crystal & system & functional & remark & result \\
\hline
gaseous BFI & name: fluoroiodoboron & binary-encounter-Bethe (BEB) theory on G0W0 levels//ωB97X-D3(BJ) & not checked against measurements & electron-impact ionization rate constant (Maxwellian EEDF, T$_{e}$ = 2 eV) 3.4e-16 m³/s; electron-impact ionization rate constant (Maxwellian EEDF, T$_{e}$ = 3 eV) 2.5e-15 m³/s; electron-impact ionization rate constant (Maxwellian EEDF, T$_{e}$ = 5 eV) 1.4e-14 m³/s; electron-impact ionization rate constant (Maxwellian EEDF, T$_{e}$ = 10 eV) 6.5e-14 m³/s \\
interstitial O in amorphous In-Zn oxide (In:Zn = 1:2) & mean over sites & HSE06 & a learned potential made the glass; not checked against measurements; it may sooner change its charge at some sites; a lower hop is often missed & lowest single-hop barrier (charge -2, the spare oxide ion moves on) 0.81 eV \\
Li on W's site in amorphous Ni55W45 & mean over sites & r2SCAN & this method missed its lab check; a learned potential made the glass; only 1 site gave a value; sites were chosen for an easy hop of the host's atom & activation energy of the vacancy hop relative to that of W itself (difference in barriers minus vacancy binding) -0.88 eV \\
CH$_{2}$CH$_{2}$I + O → CH$_{2}$ICH + OH reaction with all species adsorbed on W(110) & - & RPBE//rev-vdW-DF2 & not checked against measurements & surface reaction energy ΔE, each adsorbate in its own cell 1.03 eV \\
InAs:Ca (F-43m, [Ca] = 1.1×10²¹ cm⁻³, 6.25% of the In sublattice) & periodic array of neutral dopants, at the undoped r2SCAN+rVV10 lattice, no spin-orbit coupling & TASK on r²SCAN geometries & not checked against measurements & doping-induced valence band edge shift (aligned at the host cores) 0.019 eV; remaining spectral weight at the top of the valence band 96 %; Ca character of the VBM 2.6 %; energy shift of the bottom of the conduction band on doping, with the cores of the host atoms lined up 0.288 eV; Bloch character retained by the conduction band edge 85 %; fraction of the conduction band edge state on calcium 0.4 % \\
amorphous In-Ga mixed oxide with a molar In-to-Ga ratio of 3:1 & O atom (bonded to 3 In and 1 Ga; 1.95 Å from the defect) at an O vacancy (charge +2; the missing O was bonded to 3 In and 1 Ga; nearest metals In at 1.9 Å, In at 2.2 Å, Ga at 2.4 Å, In at 2.6 Å and In at 3.3 Å) & HSE06 on r²SCAN geometries & such values missed their lab check; a learned potential made the glass & ¹⁷O QCC (C_Q) 3.00 MHz \\
GaN(0001) with three F for every four top Ga atoms & reaction Ga(Me2amd)2* + F* + H(Me2amd)(g) → Ga(Me2amd)3* + HF(g) (Me2amd = N,N'-dimethylacetamidinate) at a top Ga atom (originally bonded to 3 N and 3 F), 1.40 nm² cell & rev-vdW-DF2//r²SCAN+rVV10 & not checked against measurements; a state may be metastable; the polar slab has an unscreened field & ligand uptake energy (negative = exothermic) 0.21 eV \\
reaction Hf(N(CH3)2)3(NH)* → Hf(HN(CH3)2)(N(CH3)2)2N* on Hf/N-terminated HfN(100) & - & r²SCAN+rVV10//rev-vdW-DF2 & this method puts whole depositions too far uphill & surface reaction energy ΔE, each adsorbate in its own cell 0.80 eV \\
a Si dangling bond (backed by three C) near the interface of SiO2 on 4H-SiC(11-20) & 0.8 Å into the 4H-SiC from interface 1, total charge 0, reaction: Si-H + H′2 → Si-H′ + HH′ & HSE06 & one path at one site in one model; an end point may not be fully relaxed; this method missed its lab check & E$_{IS}$ − [E(neutral passivated site) + E(H$_{2}$, gas)] 0.10 eV; transition-state energy relative to the isolated neutral passivated site and gas-phase H$_{2}$ 2.71 eV \\
the reaction Ru(C6H6)(tmm)* → Ru(CH2C(CH)CH2)(C6H6)* + H* on Ru(0001) precovered with 10.1 H per nm² & 1.59 nm² cell, tmm: trimethylenemethane & rev-vdW-DF2 & this method missed its lab check on clean surfaces' barriers; the search may have missed a lower arrangement of the layer & forward barrier E$_{a}$,fwd, referenced to the adsorbed reactant 0.61 eV; TS energy shift, covered minus clean surface, gas-referenced 0.23 eV \\
2×1-reconstructed Si(001), otherwise H-terminated & reaction GeH3* + H* → GeH2* + H2(g) (elimination from an adsorbed fragment; the group's H leaves with the other site's H) at the two atoms of one dimer (Ge-GeH3 and Ge-H), 2.36 nm² cell & HSE06-D3(BJ)//r²SCAN+rVV10 with a ωB97M-V cluster correction & not checked against measurements; the path's product lies well above the lowest & reverse barrier from the adsorbed products 0.20 eV \\
monoclinic Ga$_{2}$O$_{3}$ & Be–Be complex (Be$_\text{Ga}$–Be$_\text{Ga}$), charge -1, spin 1/2, on the Ga site with 4 O at a mean 1.84 Å and the Ga site with 4 O at a mean 1.84 Å, about Cs symmetry, nucleus: O with 3 Ga at 1.84 to 1.94 Å, 2.64 Å from the atom with the most spin & HSE06 & - & ¹⁷O A$_{iso}$ -14.5 MHz; uniaxial hyperfine constant b of the oxygen-17 nucleus (A∥ = a + 2b) -10.5 MHz; ¹⁷O C$_{Q}$ 5.19 MHz; asymmetry parameter of the electric-field-gradient (EFG) tensor 0.03; local spin population from Voronoi analysis 0.057 electrons; s contribution to the site's PAW-sphere spin magnetisation 0.002 electrons \\